Computed values

When Re impurity at the Σ5 (210)[001] symmetric tilt grain boundary in face-centered cubic Cu (one solute atom per 0.86 nm²) is calculated with r²SCAN (remark: not checked against measurements), the free-surface segregation energy from a substitutional site in bulk Cu (negative if bound) (solute at its most stable site on either fracture surface) is -0.35 eV.